Simulation summary

crystal & case & functional & remark & result \\
\hline
Al(C2H5)F2 adsorbed on Al-terminated NiAl(100) & - & rev-vdW-DF2 & - & zero-point energy change on adsorption (ΔZPE) 0.01 eV; Bader charge on the adsorbate (net) -1.04 e; adsorption-induced work function shift Δφ for a surface area of 1.0 nm² per adsorbate 0.04 eV; upper end of the adsorbate's harmonic vibrational spectrum 2997 cm-1 \\
Al(CH3CH(CH2)CH3)2(Me-amd) adsorbed on Al-terminated Ni2Al3(10-11) & Me-amd: N,N'-dimethylacetamidinate & rev-vdW-DF2 & - & zero-point energy change on adsorption (ΔZPE) 0.02 eV; Bader charge on the adsorbate (net) -1.71 e; adsorption-induced work function shift Δφ for a surface area of 1.93 nm² per adsorbate -0.19 eV; upper end of the adsorbate's harmonic vibrational spectrum 3013 cm-1 \\
SiF₄ adsorbate on the Si termination of HfSi(210) (axis convention b < c < a) & - & rev-vdW-DF2 & - & zero-point energy change on adsorption (ΔZPE) 0.02 eV; Bader charge on the adsorbate (net) -0.08 e; adsorption-induced work function shift Δφ for a surface area of 1.07 nm² per adsorbate -0.27 eV; upper end of the adsorbate's harmonic vibrational spectrum 998 cm-1 \\
W((CH3)3CN)2(N(CH3)2)2 adsorbed on Si-terminated tetragonal WSi2(112) & - & rev-vdW-DF2 & - & zero-point energy change on adsorption (ΔZPE) 0.12 eV; Bader charge on the adsorbate (net) -0.89 e; adsorption-induced work function shift Δφ for a surface area of 1.66 nm² per adsorbate -1.21 eV \\
TaH3Cp2 adsorbed on N-terminated ε-TaN(10-11) & - & rev-vdW-DF2 & an adsorbate's ring lies on the surface, and has nearly left its metal & zero-point energy change on adsorption (ΔZPE) -0.09 eV; Bader charge on the adsorbate (net) -1.03 e; adsorption-induced work function shift Δφ for a surface area of 1.96 nm² per adsorbate -0.42 eV; upper end of the adsorbate's harmonic vibrational spectrum 3170 cm-1 \\
Cu(Me-amd) adsorbed on Al/Cu-terminated θ-CuAl2(101) & Me-amd: N,N'-dimethylacetamidinate & rev-vdW-DF2 & - & zero-point energy change on adsorption (ΔZPE) 0.1 eV; Bader charge on the adsorbate (net) -1.46 e; adsorption-induced work function shift Δφ for a surface area of 1.41 nm² per adsorbate -0.88 eV; upper end of the adsorbate's harmonic vibrational spectrum 3061 cm-1 \\
CH3CH(CH3)OH adsorbed on Pt(111) & - & rev-vdW-DF2 & - & zero-point energy change on adsorption (ΔZPE) 0.02 eV; Bader charge on the adsorbate (net) 0.13 e; adsorption-induced work function shift Δφ for a surface area of 1.29 nm² per adsorbate -0.84 eV; upper end of the adsorbate's harmonic vibrational spectrum 3525 cm-1 \\
AlCpI2 adsorbed on Al-terminated D023-ZrAl3(110) & - & rev-vdW-DF2 & some starts fell apart, so it may be short-lived & zero-point energy change on adsorption (ΔZPE) -0.03 eV; Bader charge on the adsorbate (net) -1.17 e; adsorption-induced work function shift Δφ for a surface area of 1.47 nm² per adsorbate -0.05 eV; upper end of the adsorbate's harmonic vibrational spectrum 3133 cm-1 \\
cyclo[CH2CH2CH2CHCH] adsorbed on Al/Ru-terminated RuAl(110) & - & rev-vdW-DF2 & - & zero-point energy change on adsorption (ΔZPE) -0.02 eV; Bader charge on the adsorbate (net) -0.36 e; adsorption-induced work function shift Δφ for a surface area of 1.01 nm² per adsorbate -0.59 eV; upper end of the adsorbate's harmonic vibrational spectrum 3012 cm-1 \\